MACE-MPA-0 (machine-learned potential) gives the (110) face of ordered Mg$_{0.5}$Zn$_{0.5}$O in P4/mmm (8.6 Å film) an E$_{surf}$ of 0.7 J m-2.